DFT results

Formula & Case & Theory & Remark & Net spin on the atom (in its Voronoi cell) [electrons] & Net s spin on the atom (in its PAW sphere) [electrons] & Net p spin on the atom (in its PAW sphere) [electrons] & Net d spin on the atom (in its PAW sphere) [electrons] & Net f spin on the atom (in its PAW sphere) [electrons] \\
\hline
m-hafnium dioxide & La$_{Hf}$-Y$_{Hf}$ associate, charge -1, spin 1/2, about C1 symmetry, nucleus: Y with 7 O at 2.15 to 2.46 Å, part of the defect, 2.17 Å from the atom with the most spin & HSE06 & this charge is never the stable one & -0.008 & -0.002 & -0.004 & -0.010 & 0.001 \\